- Sc4As3P (Pm-3m): DFT-LDA transverse wave speed cT in a polycrystalline solid 3.637 km s⁻¹, Debye temperature from elastic wave velocities 451.2 K
- SiGe3N4O2 (P1): MACE-MPA-0 (machine-learned potential) transverse wave speed cT in a polycrystalline solid 3.912 km s⁻¹, Debye temperature from elastic wave velocities 539.2 K
- Ca₂Mg₄As₃N (Cm): PET-MAD-S 1.6 (machine-learned potential) transverse wave speed cT in a polycrystalline solid 3.230 km s⁻¹, Debye temperature from elastic wave velocities 385.7 K
- ordered LiTa₀.₇₅Nb₀.₂₅O₃ (R3): MACE-MPA-0 (machine-learned potential) transverse wave speed cT in a polycrystalline solid 3.420 km s⁻¹, Debye temperature from elastic wave velocities 508.1 K
- ordered Cs₀.₂₅Rb₀.₇₅Br₀.₅I₀.₅ (I4mm): PET-OMat-S (machine-learned potential) transverse wave speed cT in a polycrystalline solid 1.095 km s⁻¹, Debye temperature from elastic wave velocities 104.6 K
- YInSi₂O₇ (C2): GGA-PBEsol transverse wave speed cT in a polycrystalline solid 3.615 km s⁻¹, Debye temperature from elastic wave velocities 520.0 K
- Ag3Pd (Pm-3m): EAM (force field) transverse wave speed cT in a polycrystalline solid 1.833 km s⁻¹, Debye temperature from elastic wave velocities 241.8 K
- ordered CdSe₀.₂₅S₀.₇₅ (P4̄3m): r²SCAN transverse wave speed cT in a polycrystalline solid 1.832 km s⁻¹, Debye temperature from elastic wave velocities 206.9 K
- Si₃C₅ (P4̄3m): PET-OMat-S (machine-learned potential) transverse wave speed cT in a polycrystalline solid 7.964 km s⁻¹, Debye temperature from elastic wave velocities 1240 K
- ordered MgSn₀.₂₅Ge₀.₂₅Si₀.₅N₂ (P1): GGA-PBEsol transverse wave speed cT in a polycrystalline solid 4.575 km s⁻¹, Debye temperature from elastic wave velocities 667.9 K
- ordered Al₀.₂₅In₀.₇₅P (P4̄3m): PBE+D4 transverse wave speed cT in a polycrystalline solid 2.834 km s⁻¹, Debye temperature from elastic wave velocities 326.1 K
- Ni₁₂Al₂BiSb (Fmm2): MACE-MPA-0 (machine-learned potential) transverse wave speed cT in a polycrystalline solid 2.476 km s⁻¹, Debye temperature from elastic wave velocities 358.4 K
- ordered BeAl₀.₅Ga₁.₅O₄ (Pm): GGA-PBE transverse wave speed cT in a polycrystalline solid 3.662 km s⁻¹, Debye temperature from elastic wave velocities 544.3 K
- MgZnCdO3 (Cm): GGA-PBEsol transverse wave speed cT in a polycrystalline solid 2.419 km s⁻¹, Debye temperature from elastic wave velocities 344.7 K
- ordered LiGaSi₀.₂₅Ge₀.₇₅ (P4̄3m): PET-OMat-S (machine-learned potential) transverse wave speed cT in a polycrystalline solid 2.875 km s⁻¹, Debye temperature from elastic wave velocities 363.7 K
- TiFeCo₂ (Fm3̄m): GGA-PBEsol (remark: doubtful) transverse wave speed cT in a polycrystalline solid 3.057 km s⁻¹, Debye temperature from elastic wave velocities 449.1 K